r2SCAN+rVV10 gives monoclinic RuAgRb₂Cl₆ in No. 12 a net magnetization of 0.00 μB/atom.

r2SCAN predicts that monoclinic MnCuCsF₆ in No. 15 (remark: the magnetic order is undecided) has a net magnetization of 0.00 μB/atom.

HSE06 gives γ-WAg₂O₄ a net magnetization of 0.00 μB/atom.

r2SCAN+U gives quadruple perovskite CaCu3Mn4O12 in Im-3 a net magnetization of 0.45 μB/atom.

r2SCAN+rVV10 predicts that monoclinic BeSe₂O₅ in No. 5 has a net magnetization of 0.00 μB/atom.

r2SCAN+rVV10 gives orthorhombic MnRbSbSe₃ in No. 36 a net magnetization of 0.00 μB/atom.

r2SCAN predicts that hexagonal VTaN₂ in No. 194 has a net magnetization of 0.00 μB/atom.

PBE predicts that monoclinic VBiO₄ in No. 13 has a net magnetization of 0.00 μB/atom.

r2SCAN gives cubic WTiCu₆S₈ in No. 216 a net magnetization of 0.00 μB/atom.

PBE predicts that LuMgIrPd in F-43m has a net magnetization of 0.00 μB/atom.

HSE06 predicts that monoclinic Ti₂GeO₆ in No. 12 has a net magnetization of 0.00 μB/atom.

r2SCAN+U gives cubic CoLiK₂F₆ in No. 225 a net magnetization of 0.00 μB/atom.

PBE predicts that LaPtP in P63/mmc has a net magnetization of 0.00 μB/atom.

r2SCAN+U gives orthorhombic WMnO₄ in No. 63 a net magnetization of 0.00 μB/atom.

r2SCAN predicts that hexagonal BiAuNa₂ in No. 194 has a net magnetization of 0.00 μB/atom.

r2SCAN gives monoclinic Ti₃CN in No. 12 a net magnetization of 0.00 μB/atom.

HSE06 gives cubic EuO in No. 225 a net magnetization of 3.50 μB/atom. Experimentally, it has a saturation moment per atom of 3.4 μB (rock-salt).

r2SCAN+U gives hexagonal VCsBr₃ in No. 194 a net magnetization of 0.00 μB/atom.

PBE gives orthorhombic CoFeMg in No. 74 a net magnetization of 1.16 μB/atom.

r2SCAN gives triclinic W₂Ba₅O₁₁ in No. 1 a net magnetization of 0.00 μB/atom.

r2SCAN+U predicts that rhombohedral FeCa₄O₅ in No. 166 (remark: the magnetic order is undecided) has a net magnetization of 0.00 μB/atom.

PBE gives hexagonal AgCaAs in No. 189 a net magnetization of 0.00 μB/atom.

r2SCAN predicts that orthorhombic Fe₂MgAg₂S₅ in No. 36 has a net magnetization of 0.00 μB/atom.

r2SCAN+rVV10 predicts that tetragonal Hg₂Cl in No. 139 has a net magnetization of 0.00 μB/atom.